We ran PBE+D3 on CdHgTe2 (P-4m2) and found that its lowest ω_opt(Γ) (< 0 if imaginary) is 23.03 cm-1.
When an atomically thin sheet of O1 Pb1 (strained +1.5% along both in-plane axes) is calculated with WC, the lowest ω_opt(Γ) (< 0 if imaginary) is 79.06 cm-1.
We ran DFT (PBEsol) on As3 In4 P1 (#215) and found that its lowest ω_opt(Γ) (< 0 if imaginary) is 50.82 cm-1.
When PtS2 (P-3m1) (+2% biaxial strain in the (0001) plane) is calculated with rVV10, the lowest ω_opt(Γ) (< 0 if imaginary) is 265.5 cm-1.
When C1 Ge1 Sn2 (#6) is calculated with PET-OMat-S (machine-learned potential), the lowest ω_opt(Γ) (< 0 if imaginary) is 21.66 cm-1.
We ran LAK on an atomically thin sheet of Br1 Li1 (remark: doubtful) and found that its lowest ω_opt(Γ) (< 0 if imaginary) is 101.0 cm-1.
When Ge1 O4 Sn1 (#65) (+3% biaxial strain parallel to (010)) is calculated with rigid-ion Morse (force field), the lowest ω_opt(Γ) (< 0 if imaginary) is 129.8 cm-1.
We ran DFT (PBEsol) on Cd5 Se1 Te4 (#160) and found that its lowest ω_opt(Γ) (< 0 if imaginary) is 20.35 cm-1.
We ran SevenNet-0 (machine-learned potential) on a sheet of Mo3S4Se2 (-0.5% biaxial strain in its plane) and found that its lowest ω_opt(Γ) (< 0 if imaginary) is 73.41 cm-1.
We ran DFT (PBEsol) on C2 Ge1 Pb1 (#115) (+2% [110] uniaxial strain) and found that its lowest ω_opt(Γ) (< 0 if imaginary) is 134.5 cm-1.
We ran MACE-MPA-0 (machine-learned potential) on an atomically thin sheet of Mo1 Te2 (+1.2% uniaxial strain along the shortest lattice vector) and found that its lowest ω_opt(Γ) (< 0 if imaginary) is 109.6 cm-1.
We ran rigid-ion Morse (force field) on Ge2 O6 Sn1 (#15) and found that its lowest ω_opt(Γ) (< 0 if imaginary) is 108.7 cm-1.